Calculated properties

| crystal | space group | method | near-Fermi-level density of states (DOS, window half-width ≈ 0.4 eV) [states/eV per atom] |
|---|---|---|---|
| Hf-Mn-Cu-Zn compound HfMn2Cu2Zn | Imm2 | WC | 0.839 |